At the r2SCAN level, MgZrMo [No. 129] shows a mean Bader effective charge QB of Mg of 0.45 e, a mean Bader effective charge QB of Zr of 0.29 e and a mean Bader effective charge QB of Mo of -0.75 e.

According to r2SCAN+U, manganese(II) metaphosphate [No. 15] has a mean Bader effective charge QB of Mn of 1.64 e, a mean Bader effective charge QB of P of 3.88 e and a mean Bader effective charge QB of O of -1.57 e.